DFT results

According to MACE-MPA-0 (machine-learned potential), AuCu3-type ScIn3 (remark: without LO-TO splitting) has a top zone-centre optical mode of 178 cm⁻¹.

At the DFT (PBEsol) level, Mg5HgSTe2Se3 in Cm, No. 8 (+2.4% biaxial strain in the (100) plane) shows a harmonic mean of the directional hole effective masses of 0.365 m_e, a strain energy of 5.474 meV/atom and a mean biaxial stress (tension positive) of 1.303 GPa.

At the DFT (PBEsol) level, fcc yttrium trihydride (+1.2% biaxial strain in the (001) plane) shows a calculated E_g of 0.0 eV. In the lab, unstrained YH3 (P-3c1) shows a band gap of 2.45 eV.

At the DFT (PBEsol) level, HAlO2 in Pmn21, No. 31 shows a static ε_r of 11.